Calculated properties

* Ca4Pd3Zn (I4/mcm): r²SCAN shortest Pd–Zn bond length 2.66 Å, closest Pd–Pd contact distance 2.83 Å, shortest Ca–Pd bond length 2.97 Å
* PtLa2CaO6 (P21/c): r²SCAN modulus of rigidity (G) 58.1 GPa, E 154 GPa, Poisson ratio (ν) 0.33, mass per unit volume 7.33 g cm⁻³, hydrostatic bulk modulus 151 GPa, A_U 0.62
* CoScBC (P4/nmm): r²SCAN interband part of Im ε(ω) at a photon energy of 0.5 eV 55, interband part of Im ε(ω) at a photon energy of 0.75 eV 27, interband part of Im ε(ω) at a photon energy of 1 eV 32, interband part of Im ε(ω) at a photon energy of 1.25 eV 23, interband part of Im ε(ω) at a photon energy of 1.5 eV 24, interband part of Im ε(ω) at a photon energy of 2 eV 18
* HoOHS (P21/m): r²SCAN m_h* (∥ b) 0.52 m₀, m* of holes at 3° from the a-axis 1.2 m₀, hole effective mass at 3 degrees from the direction perpendicular to the ab plane 7.7 m₀
* Cu3MoO3F3 (R3): r²SCAN shifted to the HSE06 gap n(E ⊥ c) at 589 nm 4.41, n_c(589 nm) 3.24
* Y2LaTe4 (Cmcm): r²SCAN+rVV10 worst-axis resistivity scaling figure of merit ρ_0 × λ 86.0 ×10⁻¹⁶ Ω m²
* MnAgKI4 (I-4): r²SCAN+U+rVV10 formation energy per atom -0.86 eV per atom
* In2SiS3 (P-1): r²SCAN+rVV10 band gap pressure coefficient -162 meV/GPa, computed volumetric deformation potential of the energy gap 2.92 eV, computed derivative of the smallest direct gap with respect to ln V 2.24 eV, hydrostatic bulk modulus 18.0 GPa
* PtNiLa2Si4 (Amm2): r²SCAN bulk modulus K 113 GPa
* BiSc4Te3 (Cmmm): r²SCAN+rVV10 occupation n_6s per Bi atom 1.7, normalized first moment of the occupied Bi 6s projected density of states about E_F -11.69 eV, occupation n_6p per Bi atom 4.0, normalized first moment of the occupied Bi 6p projected density of states about E_F -3.09 eV, occupation n_3d per Sc atom 1.9, normalized first moment of the occupied Sc 3d projected density of states about E_F -2.78 eV
* PuKCl6 (C2/m): r²SCAN+rVV10 shifted to the HSE06 gap refractive index (589 nm, nearly ⊥ bc plane) 1.93, principal index of refraction at λ = 589 nm with vibration direction 9° from c 2.24, refractive index at 589 nm for light polarized along b 2.36
* manganous phosphate (P21/c): HSE06 computed direct band gap 4.89 eV